crystal & space group & case & theory & remark & result \\
\hline
isolated neutral Te–Xe diatomic system & - & lowest-lying state found, unrestricted orbitals & scalar-relativistic MP2 & unlike r2SCAN's & twice the total spin projection (2S_z) at 0.9 Å 2 \\
gaseous Zr(OH)2 & - & name: dihydroxozirconium & r2SCAN-D4//ωB97X-D3(BJ) & the singlet is spin-contaminated, so the true gap may differ much; a ground state's spin is unsure & ΔE(triplet → singlet) excluding zero-point energy 0.08 eV \\
the gas-phase reaction ZnCl2(thf) → ZnCl2 + THF & - & thf: tetrahydrofuran & r2SCAN-D4//PBE0-D3(BJ) & not checked against measurements & bond dissociation enthalpy at 298 K 74.5 kJ/mol \\
I⁺ fragment ion production via e⁻ + GeBr2I2 → GeBr2I + I⁺ + 2e⁻ in the gas phase & - & - & B2GP-PLYP-D3(BJ)//ωB97X-D3(BJ) & not checked against measurements & thermodynamic energy threshold E_thr at 0 K 12.67 eV \\
AlMe2Cl adsorbed on amorphous Ta2O5 with 4.7 OH per nm² & - & coverage 0.79 per nm², intact & RPBE-D3//r2SCAN+rVV10 & not checked against measurements; one small patch, and a learned potential made the glass; the surface is metastable, as it has a lower form & adsorption energy relative to ½ [AlMe2Cl]2 -1.29 eV \\
tetragonal Al3V(213) surface & I4/mmm & outer planes as cut: Al/Al/V/Al at depths of 0.0/0.4/0.7/1.1 Å, axes: 3.8 × 3.8 × 8.3 Å & rev-vdW-DF2 & not checked against measurements & work function 4.3 eV \\
single Cu atom on a freestanding h-BN sheet, one layer thick, with one N atom removed & - & - & r2SCAN+rVV10 & not checked against measurements; leaving the opening costs more & through-sheet diffusion barrier from above, starting at the landing site 2.18 eV; ΔE‡ for upward passage through the sheet, relative to the landing site on the lower face 2.18 eV \\
isolated neutral Cd–Bi diatomic system & - & lowest-energy state found, μ > 0 for Bi(δ+) polarity & scalar-relativistic r2SCAN & - & μ at 0.4 Å separation 0.99 D; μ at 0.45 Å separation 3.52 D; μ at 0.5 Å separation 3.09 D; μ at 0.6 Å separation 1.97 D; μ at 0.7 Å separation 0.73 D; μ at 0.8 Å separation -0.02 D \\
clean (110) surface of RuAl & - & surface Ru atom (bonded to 6 Al and 4 Ru, and to F and B of the adsorbate; 0.1 Å above the adsorbate-free surface's top heavy atom; one of 2 alike) beside intact adsorbed BF3, coverage 1.00 × 10¹⁴ cm⁻² & PBEsol ΔSCF on r2SCAN+rVV10 geometries & its lab check passed, but had no case like this; its calibration, in a metal, may not carry over & Ru 3d5/2 binding energy (referenced to the Fermi level, calibrated to one measured line) 278.71 eV \\
clean Pt(111) & - & reaction MoCl5 → MoCl4* + Cl* at a full inhibitor layer of aniline (bound by aniline → aniline*; 1.8 per nm²), less one molecule per cell,, 1.67 nm² surface unit cell, gas-phase pressure of 10 Pa & transition-state theory on optB88-vdW//r2SCAN+rVV10 & not checked against measurements; with estimated vibrations & Arrhenius activation energy for reaction from the adsorbed state (400 °C) 0.18 eV; log10(k/s⁻¹) from the adsorbed state at 400 °C 11.9; log10 of the site-normalized forward reaction rate in s⁻¹ at 400 °C, treating the reaction as irreversible 4.1 \\
H-terminated 4H-SiC(11-20) & - & reaction SiHCl(g) + H* → SiH2Cl* (insertion in a surface bond) at a surface Si atom, periodic surface cell, 1.07 nm² & ωB97M-V//r2SCAN+rVV10 with a CCSD(T) cluster correction & not checked against measurements & reactant adsorption energy (negative if bound) -0.63 eV; product energy referenced to the separated reactants -1.98 eV \\
germanium-doped Hf0.5Zr0.5O2, monoclinic P21/c polymorph, 6.25% cation-site doping & - & on a (001) polar-phase template at +2% epitaxial strain, in its own energetically favored orientation, one Hf15Zr15Ge2O64 quasirandom configuration & HSE06 on r2SCAN+rVV10 geometries & not checked against measurements & energy difference from the polar Pca2_1 film, E − E_film(Pca2_1) -81.8 meV per formula unit \\
isolated neutral Cl–Ar diatomic system & - & collision: head-on, energy: CM frame, electronic state: lowest found & scalar-relativistic ωB97M-V & not checked against measurements & r_min at 1000 eV 0.4475 Å; r_min at 3000 eV 0.2865 Å \\
an extra Mg atom in amorphous TiO2 & - & Fermi level at mid-gap & r2SCAN+rVV10 on r2SCAN geometries & not checked against measurements; a learned potential made the glass & q of the most stable charge state 2 e \\
the reaction SiF2* → SiF* + F* on Mo(111) & - & - & harmonic transition-state theory on r2SCAN+rVV10//rev-vdW-DF2 & the same calculation in rev-vdW-DF2 missed its lab check on barriers & log10 of the forward rate constant in s⁻¹ at 200 °C 9.8; log10 of the forward rate constant in s⁻¹ at 300 °C 10.3; log10 of the forward rate constant in s⁻¹ at 400 °C 10.7; base-10 logarithm of the per-site reverse rate constant in s⁻¹ at 300 °C and unit coverages 7.6; log10 of the reactive sticking coefficient at 300 °C 0.0 \\
cubic ordered InAs0.25P0.75 & P-43m & substitutional Cl on the P site (Cl_P), atomically ordered alloy & r2SCAN+rVV10 & - & nearest-neighbour Cl–In distance, charge state +2 2.84 Å; off-centre displacement of the Cl atom at charge +2 0.02 Å; nearest-neighbour Cl–In distance, charge state 0 2.58 Å; off-centre displacement of the Cl atom at charge 0 1.07 Å \\
amorphous Al2O3 film surface with an areal OH density of 7.2/nm² & - & tetrakis(dimethylamido)molybdenum adsorbed on a full inhibitor layer of acetylacetone (enol) (bound by Hacac + OH* → C5H7O2* + H2O; 3.6 per nm²), less one molecule per cell,, simulation cell cross-section 1.11 nm² & r2SCAN+rVV10 & not checked against measurements; one patch of a glass that a learned potential made; the slab has a lower form & adsorption energy of the intact molecule, negative when bound -0.76 eV \\
low quartz (SiO2) & - & Si self-interstitial (Si_i), total magnetic moment 0 μB for q = +2 and 1 μB for q = +1, metastable configuration at q = +1 & HSE & other motions may carry the capture; one vibration describes it poorly; such barriers missed their lab check, and real ones can be far lower & activation barrier for capture of a hole at charge +1, Marcus model 1.64 eV \\
amorphous InGaZnO_x (In/Ga/Zn molar ratio 1/2/1) & - & Ga atom (bonded to 4 O; 3.85 Å from the defect) at an O vacancy (charge 0; the missing O was bonded to 3 In and 1 Ga; nearest metals In at 1.3 Å, Ga at 2.0 Å, In at 2.4 Å, In at 2.5 Å and Zn at 3.1 Å) & HSE06 on r2SCAN geometries & such values missed their lab check; a learned potential made the glass & C_Q (e²qQ/h) of ⁷¹Ga 13.6 MHz \\
amorphous InGaZnO4 quenched at 270 K/ps & - & Zn atom (bonded to 5 O; to 6 O without the defect; 3.98 Å from the defect) at interstitial H (charge -1; as H on metal; nearest metals Zn at 1.7 Å, In at 1.9 Å, Zn at 2.6 Å, Ga at 2.8 Å and Ga at 3.0 Å) & LAK on r2SCAN geometries & such values missed their lab check; a learned potential made the glass; usually not the lowest form at this charge & C_Q(⁶⁷Zn) -19.2 MHz \\
m-HfO2 & - & Al-vacancy pair (Al_Hf–V_O), charge +2, spin 1/2, on the O site with 3 Hf at a mean 2.08 Å, about C1 symmetry, nucleus: Hf with 7 O at 2.03 to 2.25 Å, 4.69 Å from the atom with the most spin & r2SCAN on HSE06 geometries & the isotropic part lacks core polarization & A_iso(¹⁷⁷Hf) 3.90 MHz; ¹⁷⁷Hf dipolar HFC A_dip (A∥ = A_iso + 2A_dip) 1.21 MHz \\
a-Si2N2O (NH2: 1.7 nm⁻², OH: 3.4 nm⁻², NH: 3.4 nm⁻²) & - & reaction N-H* + HfCl4 → N-HfCl3* + HCl, 1.18 nm² surface unit cell, gas-phase pressure of 10 Pa & transition-state theory on HSE06-D3(BJ)//r2SCAN+rVV10 & r2SCAN+rVV10 missed its lab check on sticking probabilities; a lower path may exist; includes a surface proton's move; its edge-sharing tetrahedra may be unusually reactive; one patch of a glass that a learned potential made; the slab has a lower form; with estimated vibrations & log10 of the net rate per site in s⁻¹ at 150 °C, for this reaction in the absence of competing ones -7.0; log10 of the net rate per site in s⁻¹ at 250 °C, for this reaction in the absence of competing ones -3.3; log10 of the net rate per site in s⁻¹ at 350 °C, for this reaction in the absence of competing ones -0.8; log10 of the net rate per site in s⁻¹ at 450 °C, for this reaction in the absence of competing ones 0.6 \\
lone aluminum adatom at a B step on Al(111) whose edge has indium in every second site & - & - & transition-state theory on r2SCAN+rVV10 & this method missed its lab check on barriers; the adatom is metastable, as it's lower once it enters or rearranges the surface; the added element's arrangement is assumed & jump rate per path over the step edge to the lower terrace at 25 °C 1700 s⁻¹; jump rate per path over the step edge to the lower terrace at 100 °C 120000 s⁻¹; jump rate per path over the step edge to the lower terrace at 250 °C 1.5e+07 s⁻¹; jump rate per path over the step edge to the lower terrace at 400 °C 2.3e+08 s⁻¹ \\
*CH3CH(CH2)NC(CH3)N → *CH3C(N)NCH(CH2)CH2 + *H on the Al/Co-terminated CoAl(110) facet & - & - & r2SCAN+rVV10//rev-vdW-DF2 & the same calculation in rev-vdW-DF2 missed its lab check; the slab's lower magnetic state isn't used & forward activation barrier from the adsorbed reactant 1.00 eV \\
butanal adsorbed on β-Si3N4(0001) with 6.0 NH2 and 6.0 NH per nm² & - & coverage 0.67 per nm², reacted: C4H10NO (with NH2 from the surface, on Si) & ωB97M-V//r2SCAN+rVV10 & not checked against measurements; other products may be lower & reactive adsorption energy from the gas (negative if exothermic) -1.15 eV \\
amorphous InGaZnO_x (In/Ga/Zn molar ratio 10/1/1) & - & O atom (bonded to 4 In at 2.04 to 2.56 Å), pristine, quenched model 4 & LAK on r2SCAN geometries & such values missed their lab check; a learned potential made the glass & ¹⁷O C_Q 3.69 MHz \\
adsorbed cyclo[C(C(C)(CH3))CCC(CH)CHCH] on the Ru(0001) surface & - & - & rev-vdW-DF2 & - & total net Bader charge summed over the adsorbate atoms -1.30 e; adsorption-induced work function change at a coverage of one adsorbate per 1.59 nm² -0.54 eV; ω_max of the adsorbate (harmonic) 3081 cm^-1 \\
perovskite SrTiO3 with 1 Ti for Sr and 1 Sr vacancy in 8 formula units & - & lowest arrangement found, stress-free, space group P1 & r2SCAN+rVV10 & not checked against measurements; functionals give different space groups & O-projected weight of the valence band edge 0.97; proportion of the conduction band edge derived from titanium states 0.88; proportion of the conduction band edge derived from oxygen states 0.11 \\
wurtzite BeO & P6_3mc & Be-vacancy-assisted migration of Be-site Cu, path: the lowest for long-range travel within one plane, charge -2 & GGA-PBEsol & a rival form or path lies close; not checked against measurements & migration volume ΔVm = ∂Em/∂P -0.2 Å^3 \\
cubic Au & Fm-3m & Ag_Au at the (111) intrinsic stacking fault & PBEsol on rescaled r2SCAN geometries (VASP) & not checked against measurements & segregation energy at the site closest to the fault plane (negative = bound) 0.004 eV; segregation energy at the lowest-energy site near the fault (negative = bound) 0.002 eV \\
Si(110):H & - & reaction SiH3(g) + H* → SiH4(g) (abstraction by a radical) at a surface Si atom, periodic surface cell, 1.25 nm² & rev-vdW-DF2//r2SCAN+rVV10 & not checked against measurements & ΔE_rxn from the separated reactants to the separated products -0.54 eV; reaction energy to the adsorbed product state, referenced to the separated reactants, before desorption -0.70 eV; E_des (product) 0.16 eV \\
cubic (B1) GaN with 8.33% cation-site Be and 8.33% anion-site O substitution & - & no applied stress, one SQS realization with cell contents Ga44Be4N44O4 & r²SCAN & the same calculation in r2SCAN+rVV10 missed its lab check & total energy relative to the wurtzite structure 880.9 meV per formula unit \\